Task: estimate the r2SCAN+D3(BJ) result for BaSbSe2F [P21/c].
Answer: hole effective mass (harmonic mean over directions) 2.119 mₑ